Computed values

When ZrPd in Cmcm (r2SCAN structure, axes a < c < b) is calculated with r²SCAN + Boltzmann transport with a constant mean free path (remark: not checked against measurements; the lattice has imaginary phonons at 295 K in one or more functionals), the orbital magnetoresistance with the field perpendicular to the current (three-axis average, field × mean free path = 100 T nm) is 1.1 %, the orbital magnetoresistance with the field perpendicular to the current (three-axis average, field × mean free path = 1000 T nm) is 34 %, the longitudinal orbital MR ratio [ρ(B) − ρ(0)]/ρ(0) at Bℓ = 100 T nm, three-axis mean is 0.56 % and the longitudinal orbital MR ratio [ρ(B) − ρ(0)]/ρ(0) at Bℓ = 1000 T nm, three-axis mean is 16 %.

We ran harmonic transition-state theory on RPBE//rev-vdW-DF2 on Ti(NH2)Br4* → Ti(NH2)Br3* + Br* on N/Ti-terminated TiN(100) and found that its base-10 logarithm of the forward reaction rate constant in s⁻¹ at 200 °C is 7.6, its base-10 logarithm of the forward reaction rate constant in s⁻¹ at 300 °C is 8.5, its base-10 logarithm of the forward reaction rate constant in s⁻¹ at 400 °C is 9.1 and its base-10 logarithm of the per-site reverse rate constant in s⁻¹ at 300 °C and unit coverages is 0.7.

We ran HSE06 hybrid DFT on magnesium- and molybdenum-codoped wurtzite GaN, with 6.25% and 2.08% of cation sites occupied, respectively (zero external stress, random alloy modelled by one Ga44Mg3MoN48 SQS) (remark: not checked against measurements) and found that its thickness coupling coefficient kt² is 1.7 %.

When an As dangling bond (back-bonds to one As, one Ga and one In) near Al2O3 on In0.5Ga0.5As(001) with an As-terminated surface (1.4 Å into the In0.5Ga0.5As from interface 2, the lower As-terminated (001) face of In0.5Ga0.5As against Al2O3, total charge +1, reaction: As-H + H on an anion → bare As + H2) is calculated with r²SCAN + transition-state theory with a kT/h prefactor (remark: one path at one site in one model; the bonds that change differ from those named; not checked against measurements), the decadic logarithm of the forward rate constant in 1/s, corrected for zero-point energy, at 125 °C is 3.7 and the decadic logarithm of the forward rate constant in 1/s, corrected for zero-point energy, at 400 °C is 7.7.

We ran r²SCAN+rVV10 on monoclinic (P21/c) ZrO2 with Ti on 12.5% of the cation sites (clamped to the polar phase's (111) plane at +2% biaxial strain, in its own lowest orientation, one quasi-random Zr28Ti4O64 cell) and found that its crystallographic density is 5.874 g/cm3 and its effective frequency of the polar phonons is 322 cm-1.

When ZrCp(NMe2)3 adsorbed on bare Ni(111) (undissociated, 1.20 molecules/nm²) is calculated with r²SCAN+rVV10, the net atoms-in-molecules (Bader) charge on the adsorbate is -0.07 e, the Δφ upon adsorption is -1.93 eV and the absolute Hirshfeld spin moment of the adsorbate is 0.02 μ_B.

When the gas-phase dissociative electron attachment e⁻ + SiH2FCl → SiH2Cl + F⁻ is calculated with CCSD(T)//ωB97X-D3(BJ) (remark: not checked against measurements), the 0 K thermochemical limit for the reaction is 3.28 eV.

We ran r²SCAN+rVV10 on SiMe3(OH) adsorbed on bare Si(100), with buckled dimers (p(2×2)) (undissociated, 0.85 molecules/nm²) (remark: at best metastable, as a reacted form is lower in r2SCAN+rVV10) and found that its minimum O-Si distance between adsorbate O and surface Si is 1.86 Å, its largest Δr(Si–O) upon adsorption is 0.098 Å, its largest Δr(O–H) upon adsorption is 0.023 Å and its largest Δr(Si–C) upon adsorption is -0.021 Å.

We ran RPBE on S_Al at the Σ3 (112)[1-10] STGB in CsCl-type RuAl (1 solute atom per 0.87 nm²) (remark: not checked against measurements) and found that its min E_seg vs. substitutional solute in bulk RuAl (E_seg < 0: segregation favored) is -0.33 eV.

We ran r²SCAN+rVV10 on TiCl4 on AlN(10-10) capped by one F per surface Al and one H per surface N (undissociated, 1.08 molecules/nm²) and found that its net atoms-in-molecules (Bader) charge on the adsorbate is 0.04 e and its E_vac(after adsorption) − E_vac(before adsorption) is 0.50 eV.

We ran DD-r²SCAN on the N-vacancy pair (N_C–V_C) in cubic diamond (C) (global-minimum configuration found for each charge state) and found that its relaxation volume at charge -1, Fermi level at the top of the valence band is -0.1 Å3, its relaxation volume for q = -1, EF at the CBM is -0.9 Å3, its strain derivative of the defect formation energy, dE_f/dε, for biaxial tension in the (001) plane, q = -1, EF at the VBM is 3 meV/%, its lowest slope of formation energy vs. tensile strain among defect orientations, uniaxial stress along [110], charge -1, Fermi level at the valence band maximum is -42 meV/% and its max ∂E_form/∂ε for [110] uniaxial stress, tension positive, maximum taken over orientations, charge state q = -1, εF = VBM is 45 meV/%.

We ran ωB97X-D3(BJ) on gaseous C2H3Cl⁺ (doublet, cation of: chloroethylene) and found that its C–H bond length is 1.086 Å, its C–C interatomic distance is 1.395 Å and its C–Cl bond length is 1.635 Å.

When gaseous Zn(NH2) (name: amidozinc) is calculated with CCSD(T)//ωB97X-D3(BJ) (remark: not checked against measurements), the IP_vert is 7.97 eV, the IE_ad is 7.92 eV, the VEA is 1.17 eV, the adiabatic electron affinity (AEA) is 1.25 eV and the anion vertical electron detachment energy (VEDE) is 1.35 eV.

When Cu solute at the Ru(0001)∥BLG coincidence-lattice interface (interfacial area of 0.82 nm² per solute, 13:16 surface-cell matching, rotated 13.9°, strains of -1% and -1% applied to the graphene) is calculated with r²SCAN+rVV10 (remark: not checked against measurements; an idealized interface, with no sites tried inside the graphene), the free-surface segregation energy from a substitutional site in bulk Ru (negative if bound) (solute on the graphene fracture surface) is 2.49 eV.

When the reaction [C5H4N]* + HfCp(NMe2)3 → NMe2* + [C5H4N]Hf(C5H5)(NMe2)2* (HfCp(NMe2)3 = (cyclopentadienyl)tris(dimethylamido)hafnium) at a full inhibitor layer of pyridine (bound by pyridine → C5H4N* + ½ H2; 4.7 per nm²) on bare tungsten(110) (at a gas pressure of 10 Pa, in a 1.48 nm² simulation cell) is calculated with transition-state theory on optB88-vdW//r²SCAN+rVV10 (remark: not checked against measurements; from a constrained structure, not a true saddle; with estimated vibrations), the log10 k_fwd (k_fwd in s⁻¹, adsorbed reactant) at 250 °C is -52.7.

We ran r²SCAN+rVV10 on initially bare wurtzite ZnO(10-10), after adsorbing 6.0 HBr per nm² (1.34 nm² cell) (remark: a rebuilt layer, which a real surface needn't reach) and found that its surface-modification-induced change in vacuum level relative to the electrostatic potential at the slab center is 1.51 eV.